Simulation summary

the Σ99 (557)[1-10] symmetric tilt grain boundary in fcc Rh by DFT-PBEsol (remark: the same calculation in r2SCAN missed its lab check) → specific grain boundary energy 1.324 J/m2
amorphous form of InGaZnO₄, O atom (neighbours Ga at 1.80 Å (which has 4 O), Zn at 1.87 Å (4 O), In at 2.20 Å (6 O); 3.53 Å from the defect) at an O vacancy (charge 0; the missing O was bonded to 1 Ga and 2 Zn; nearest metals Zn at 1.8 Å, Zn at 2.4 Å, Ga at 3.5 Å, Zn at 3.6 Å and Zn at 3.6 Å) by r2SCAN with a full core hole (remark: such values missed their lab check; a learned potential made the glass; it may ionize in a larger cell; includes a lasting rearrangement of the glass) → shift in the O K-edge absorption threshold with respect to the same atom without the defect -0.30 eV, centre-of-gravity shift of the O K-edge absorption spectrum with respect to the same atom in the defect-free cell 0.27 eV
α-cristobalite SiO₂(101) surface with a coverage of 4.9 Cl/nm², etch step (*O)3SiCl + HF(g) + NH3(g) → (*O)3SiF + HCl(g) + NH3(g) (HF replacing Cl, with NH3 as the proton's relay), computational cell spanning 1.63 nm² in the surface plane by RPBE//r2SCAN+rVV10 (remark: r2SCAN+rVV10 missed its lab check on barriers) → energy barrier from the adsorbed reactants to the transition state 0.39 eV, transition-state energy minus the sum of the isolated reactant energies 0.14 eV, overall energy barrier (largest increase from any state to a subsequent one, including desorption) 0.39 eV
La-doped wurtzite AlN with La on 16.7% of cation sites, (0001) film, εxx = εyy = +2%, single SQS cell (Al₄₀La₈N₄₈), single ferroelectric domain by DFT (LDA) (remark: the same calculation in r2SCAN+rVV10 missed its lab check) → substrate-clamped piezoelectric constant d33,f in the out-of-plane direction 6.48 pm/V
gaseous ZnMe(OAc), name: (acetato)(methyl)zinc by binary-encounter-Bethe (BEB) theory on Hartree-Fock orbitals with an ωB97M-V threshold (remark: not checked against measurements) → peak electron-impact TICS 12.1 Å², E(σ_max) for electron-impact ionization 90 eV
aqueous cleavage of the Al-O bond of [Al(H2O)5-OH2]³⁺ by water, aqua ligand exchange, in pure water, 3 extra water molecules treated explicitly by ωB97M-V/SMD//B3LYP-D4 (remark: this method missed its lab check; continuum solvation is poor at so high a charge) → ΔEel(separated reactants → reactant complex) -92.5 kJ/mol, relative electronic energy of the Al–O cleavage transition state (separated reactants as zero) -24.7 kJ/mol, electronic energy of the product complex relative to the isolated reactants -91.3 kJ/mol
the reaction NH3* + I* → NH2* + HI* on Si-terminated CoSi2(111) by optB88-vdW//rev-vdW-DF2 (remark: not checked against measurements) → reaction energy with each species adsorbed separately 1.03 eV
gaseous RhCp(NCMe)⁻, doublet, anion of: (acetonitrile)(cyclopentadienyl)rhodium by r2SCAN-D4//ωB97X-D3(BJ) → electronic energy difference E(quartet) − E(doublet) 0.87 eV